Formula & Space group & Case & Functional & Result \\
\hline
L12 VCo$_3$ & - & $\mathrm{Hf_{V}}$, 12.5% Hf & DFT (PBEsol) & DOS within ~0.4 eV of E$_F$ 1.072 states/eV per atom \\
Co2NiCu & I-4m2 & - & DFT (PBEsol) & formation energy per atom 0.09 eV per atom \\